Simulation summary

Within LAK + Boltzmann transport with a constant mean free path, β-SrSi2 [I41/amd] (r2SCAN structure) (remark: the same calculation in r2SCAN missed its lab check) is found to have an apparent charge-carrier density from the modulus of the mean Hall constant at 295 K of 4.35 ×10²² cm⁻³ and a carrier Hall mobility normalised to a mean free path of 1 nm at 295 K of 0.578 cm²/Vs.
Within LDA, a periodic (001) heterostructure of rutile-structured TiO$_{2}$ and GeO$_{2}$ (1 and 1 cation planes in turn, stress-free, space group Cmmm, the ideal rutile cell's axes a ≤ b, single domain at 0 K and fixed strain) (remark: the same calculation in r2SCAN+rVV10 missed its lab check; undoped rutile TiO2 comes out much too soft) is found to have a lowest principal static dielectric constant of 23.1, an intermediate principal value of the static permittivity tensor of 33.8 and a maximum principal static relative permittivity of 113.
Sn adatom on freestanding h-BN monolayer with one B vacancy and 3 O substituents on its rim (at the highest point of the minimum-energy path through the sheet) was studied in r2SCAN+rVV10, where its atom-to-midplane distance of the sheet equals 0.79 Å, its Bader charge on the Sn atom equals 0.88 e, its μ_Sn (Hirshfeld) equals 0.00 μ_B, its total magnetic moment equals 0 μ_B, its shortest Sn–N interatomic distance equals 2.03 Å and its shortest Sn–B interatomic distance equals 2.11 Å.
Within HSE06-D3(BJ)//r2SCAN+rVV10, the reaction Mg* + NH3(g) → Mg(NH3)* at a top Mg atom (originally bonded to 5 Cl) on MgCl2(10-14) (1.56 nm² cell) (remark: not checked against measurements) is found to have a reaction energy ΔE for taking up the ligand of -1.12 eV.